Computed values

Formula; Symmetry; System; Functional; Length of the defect's H-S bond [Å]
C; Fd-3m; S on C's site next to interstitial H, charge +1, C3v symmetry; PBEsol at r2SCAN's lattice; 1.296